{"formula": "Si(001)-(2×1), bare except at the reaction site", "case": "reaction SiCl2* → SiCl* + Cl* (decomposition of an adsorbed fragment; the group's Cl moves to a surface Si atom that is bonded to its site) bridging neighbouring atoms of two dimers in one row (Si and Si), 2.36 nm² cell", "xc": "RPBE//r²SCAN+rVV10", "remark": "r2SCAN+rVV10 missed its lab check on barriers; a state with two lone dangling bonds may have a lower, spin-polarized form; the saddle covers only part of the step", "energy barrier [eV]": 0.29, "reverse barrier [eV]": 0.61}
{"formula": "H-covered Si(001)-2×1", "case": "reaction Si2H6(g) + H* → Si2H5* + H2(g) (exchange with a surface group; the molecule's Si atom gives one of its own H atoms to the leaving group, and takes the surface's) at a surface Ge atom next to Si, 2.36 nm² cell", "xc": "r²SCAN+rVV10", "remark": "not checked against measurements", "energy barrier measured from the adsorbed state [eV]": 2.18, "energy of the transition state above the separated reactants [eV]": 1.84, "E_a,rev (from adsorbed products) [eV]": 2.32, "ΔE‡_overall, largest rise from any state to a subsequent one, desorption step included [eV]": 2.18}
{"formula": "Cl-terminated α-cristobalite SiO₂(101) (4.9 Cl/nm²)", "case": "reaction Ru(tmm)(CO)3 → Ru(tmm)(CO)2* + CO (Ru(tmm)(CO)3 = tricarbonyl(trimethylenemethane)ruthenium), 1.63 nm² cell", "xc": "rev-vdW-DF2//r²SCAN+rVV10", "remark": "r2SCAN+rVV10 missed its lab check on barriers", "reaction barrier from the adsorbed state [eV]": 1.82, "saddle-point energy relative to the isolated reactants [eV]": 1.46}